Computed values

Formula	System	Functional	Remark	Initial-state O 1s binding-energy shift (relative to its element's mean in the defect-free film) [eV]	Initial-state O 1s binding-energy shift (relative to the same atom without the defect) [eV]
low-density amorphous InGaZnO4 (5.53 g/cm³)	O atom (bonded to 3 In and 1 Zn; 2.59 Å from the defect) at an O vacancy holding two H (charge +2; as one H on metal and a hydroxyl; the missing O was bonded to 4 In; nearest metals In at 2.3 Å, In at 2.3 Å, In at 2.3 Å, In at 2.6 Å and Ga at 3.6 Å)	DFT (r2SCAN)	not checked against measurements; a learned potential made the glass; without the cell's charged background, about 0.2 eV higher per unit of positive charge; with the core hole its sign may differ	0.50	0.41